Calculated properties

With a mean-field microkinetic model on rev-vdW-DF2 (worse than guessing on published processes), we obtain for thermal ALD of TaN on N-terminated ε-TaN(10-11) from Ta(N(CH3)2)5, then H2, then NH3 (doses: 10 Pa for 2 s then 100 Pa for 10 s then 100 Pa for 10 s, with 5 s purges) (remark: this model missed its lab check; the model lacks some of a nitride's states, so a lack of growth may be false; the model has no sink for the precursor's carbon, so any that stays limits growth; self-limited growth; the amount may depend on the film's assumed reach) a net number of N atoms deposited per unit area per cycle at 400 °C of 0.43 atoms/nm² and a net number of Ta atoms deposited per unit area per cycle at 400 °C of 0.38 atoms/nm².
Calculations on thermal ALD of TiN on N/Ti-terminated TiN(100) from TiI4, then NH3, then H2 (doses: 10 Pa for 2 s then 100 Pa for 10 s then 100 Pa for 10 s, with 5 s purges) with a mean-field microkinetic model on RPBE//rev-vdW-DF2 (worse than guessing on published processes) (remark: this model missed its lab check; the model lacks some of a nitride's states, so a lack of growth may be false; no growth of TiN; that may be false, as this functional puts deposition too far uphill) yield a net number of N atoms deposited per unit area per cycle at 100 °C of 0.00 atoms/nm², a net number of Ti atoms deposited per unit area per cycle at 100 °C of 0.00 atoms/nm², a net number of N atoms deposited per unit area per cycle at 200 °C of 0.00 atoms/nm², a net number of Ti atoms deposited per unit area per cycle at 200 °C of 0.00 atoms/nm², a net number of N atoms deposited per unit area per cycle at 300 °C of 0.00 atoms/nm² and a net number of Ti atoms deposited per unit area per cycle at 300 °C of 0.00 atoms/nm².